{"formula": "lithium nickel silicide Li2NiSi", "sg": "No. 194", "xc": "r2SCAN meta-GGA", "volume [Å³ per atom]": 14.0}
{"formula": "ZrPd4Au4", "sg": "I4/mmm", "xc": "r2SCAN meta-GGA", "rigidity modulus [GPa]": 54, "Young's modulus (Y) [GPa]": 147}